First-principles data

* gas-phase reaction SiCl2F2 → SiClF2 + Cl: a collision-limit estimate on PBE0-D3(BJ) with Lindemann falloff (remark: not checked against measurements) upper-limit log10 k (k in s⁻¹) at 300 °C with 100 Pa of N2 as bath gas -26.1
* gas-phase reaction CH3NH2 → CH3 + NH2: a collision-limit estimate on CCSD(T)//PBE0-D3(BJ) with Lindemann falloff (remark: not checked against measurements) upper-limit log10 k (k in s⁻¹) at 300 °C with 100 Pa of N2 as bath gas -15.9